## La2IrPdP2O2 [P-4m2, tetragonal]
r2SCAN results
formation energy: -2.11 eV/atom

## Ta3Fe [Pm-3n, cubic]
r2SCAN results
formation energy: 0.01 eV/atom

## Gd2NBr3 [P-1, triclinic]
r2SCAN+rVV10 results
formation energy: -2.10 eV/atom

## Li3ScCd4 [P4/mmm, tetragonal]
r2SCAN results
formation energy: -0.26 eV/atom

## CuGe2Se4 [P-42m, tetragonal]
r2SCAN+rVV10 results
formation energy: -0.20 eV/atom

## Sc2Rh3Si [P6_3/mmc, hexagonal]
r2SCAN results
formation energy: -1.02 eV/atom

## Ca2NiSn3 [Cm, monoclinic]
r2SCAN results
formation energy: -0.49 eV/atom

## KZnScTe3 [Cmcm, orthorhombic]
r2SCAN+rVV10 results
formation energy: -1.16 eV/atom

## HfZrTiNi2Pd2As4 [Pm, monoclinic]
r2SCAN results
formation energy: -0.82 eV/atom

## LaMgNiZn2 [Imm2]
r2SCAN results
formation energy: -0.27 eV/atom

## K2CuMgBr5 [Cmc2_1, orthorhombic]
r2SCAN+rVV10 results
formation energy: -1.52 eV/atom

## ScZnSn [P6_3/mmc, hexagonal]
r2SCAN results
formation energy: -0.46 eV/atom

## Rb6HgSe4 [P63mc]
r2SCAN+rVV10 results
formation energy: -1.18 eV/atom

## Sc3ZrSn [P2_1/m, monoclinic]
r2SCAN results
formation energy: -0.36 eV/atom

## Ca2Cu5Zn12 [R-3m, rhombohedral]
r2SCAN results
formation energy: -0.21 eV/atom

## Rb3ScSb2Se6 [C2/m, monoclinic]
r2SCAN+rVV10 results
formation energy: -1.14 eV/atom